[HSE06] Fe1 Mg2 O3 [P-3m1, #164]: density = 4.42 g/cm³, energy above competing phases = 3 meV/atom
[r2SCAN+rVV10] Bi3 Br4 Mg2 [P3, #143], no spin: volume = 32 Å³/atom